Simulation summary

Q: What does DFT (r2SCAN) give for Mg2RuGa6 in P-3m1?
A: The interband contribution to ε2 at 0.5 eV is 68, the interband contribution to ε2 at 0.75 eV is 60, the interband contribution to ε2 at 1 eV is 51, the interband contribution to ε2 at 1.25 eV is 43, the interband contribution to ε2 at 1.5 eV is 35 and the interband contribution to ε2 at 2 eV is 23.

Q: What does DFT (r2SCAN) give for cubic Zn13Ca in Fm-3c?
A: The interband contribution to ε2 at 3 eV is 21 and the interband contribution to ε2 at 5 eV is 3.6.

Q: What does DFT (r2SCAN) give for rhombohedral Sn6AuPd8 in R-3?
A: The interband contribution to ε2 at 0.5 eV is 62, the interband contribution to ε2 at 0.75 eV is 43, the interband contribution to ε2 at 1 eV is 42, the interband contribution to ε2 at 1.25 eV is 27, the interband contribution to ε2 at 1.5 eV is 16 and the interband contribution to ε2 at 2 eV is 12.

Task: estimate the DFT (r2SCAN) result for orthorhombic ZnLa2Ge3 in Pmm2.
Answer: interband contribution to ε2 at 0.5 eV 59, interband contribution to ε2 at 0.75 eV 41, interband contribution to ε2 at 1 eV 42, interband contribution to ε2 at 1.25 eV 26, interband contribution to ε2 at 1.5 eV 20 and interband contribution to ε2 at 2 eV 17

Q: What does DFT (r2SCAN) give for monoclinic Hf2Sc3YN6 in C2/m?
A: The interband contribution to ε2 at 3 eV is 1.9 and the interband contribution to ε2 at 5 eV is 5.2.

Q: What does DFT (r2SCAN) give for rhombohedral Pt3Sc4Ge in R-3m?
A: The interband contribution to ε2 at 0.5 eV is 77, the interband contribution to ε2 at 0.75 eV is 41, the interband contribution to ε2 at 1 eV is 24, the interband contribution to ε2 at 1.25 eV is 16, the interband contribution to ε2 at 1.5 eV is 12 and the interband contribution to ε2 at 2 eV is 8.4.

Q: What does DFT (r2SCAN) give for cubic AlY3 in Pm-3m?
A: The interband contribution to ε2 at 3 eV is 8.6 and the interband contribution to ε2 at 5 eV is 7.0.

Task: estimate the DFT (r2SCAN) result for cubic V3Te in Pm-3n.
Answer: interband contribution to ε2 at 0.5 eV 36, interband contribution to ε2 at 0.75 eV 25, interband contribution to ε2 at 1 eV 30, interband contribution to ε2 at 1.25 eV 51, interband contribution to ε2 at 1.5 eV 45 and interband contribution to ε2 at 2 eV 39

Q: What does DFT (r2SCAN) give for Zr6Co2Ru in Immm?
A: The interband contribution to ε2 at 3 eV is 18 and the interband contribution to ε2 at 5 eV is 9.7.

Task: estimate the DFT (r2SCAN) result for tetragonal Rh2RuHfB in P4/mmm.
Answer: interband contribution to ε2 at 0.5 eV 23, interband contribution to ε2 at 0.75 eV 17, interband contribution to ε2 at 1 eV 9.0, interband contribution to ε2 at 1.25 eV 15, interband contribution to ε2 at 1.5 eV 20 and interband contribution to ε2 at 2 eV 20

Q: What does DFT (r2SCAN) give for Y2AsS in R-3m?
A: The interband contribution to ε2 at 3 eV is 5.5 and the interband contribution to ε2 at 5 eV is 7.4.

Q: What does DFT (r2SCAN) give for tetragonal In2AuCa6 in P4_2/mnm?
A: The interband contribution to ε2 at 0.5 eV is 56, the interband contribution to ε2 at 0.75 eV is 52, the interband contribution to ε2 at 1 eV is 56, the interband contribution to ε2 at 1.25 eV is 33, the interband contribution to ε2 at 1.5 eV is 25 and the interband contribution to ε2 at 2 eV is 12.

Q: What does DFT (r2SCAN) give for trigonal Sn2Au3 in P-3m1?
A: The interband contribution to ε2 at 0.5 eV is 52, the interband contribution to ε2 at 0.75 eV is 63, the interband contribution to ε2 at 1 eV is 41, the interband contribution to ε2 at 1.25 eV is 44, the interband contribution to ε2 at 1.5 eV is 38 and the interband contribution to ε2 at 2 eV is 25.

Task: estimate the DFT (r2SCAN) result for tetragonal Ir4La2SbAs3 in P-4m2.
Answer: interband contribution to ε2 at 0.5 eV 42, interband contribution to ε2 at 0.75 eV 22, interband contribution to ε2 at 1 eV 21, interband contribution to ε2 at 1.25 eV 20, interband contribution to ε2 at 1.5 eV 18 and interband contribution to ε2 at 2 eV 17

Q: What does DFT (r2SCAN) give for Pd4SnSb in C2/m?
A: The interband contribution to ε2 at 3 eV is 11 and the interband contribution to ε2 at 5 eV is 7.3.

Q: What does r2SCAN+rVV10 give for cubic selenium dibromide in Fd-3m?
A: The interband contribution to ε2 at 0.5 eV is 0.00, the interband contribution to ε2 at 0.75 eV is 0.00, the interband contribution to ε2 at 1 eV is 1.0, the interband contribution to ε2 at 1.25 eV is 6.3, the interband contribution to ε2 at 1.5 eV is 7.9 and the interband contribution to ε2 at 2 eV is 12.